Crystal, Space group, Functional, Result
magnesium beryllium sulfide (MgBe2S3), "Cmc2_1, No. 36", G0W0@r2SCAN, calculated G0W0+SOC direct band gap 5.90 eV; calculated energy of the minimum direct gap above Eg in G₀W₀ with SO coupling 0.00 eV
molybdenum(VI) oxide-II, "P2_1/m, No. 11", "PBEsol, with HSE06's band energies", "acoustic scattering fraction of the p-type resistivity ρac/ρ (nearest 5%) 5 %; momentum scattering time of holes 10 fs; hole mobility μh along the most favorable axis, calculated with full matrix elements 17 cm² V⁻¹ s⁻¹; magnitude of the thermoelectric power α for hole doping of 10¹⁸ cm⁻³ within that model 630 μV K⁻¹; hole density-of-states effective mass (HSE06 bands) 5.51 m0; hole weighted mobility μw (mobility × DOS mass^(3/2)) 130 cm² V⁻¹ s⁻¹"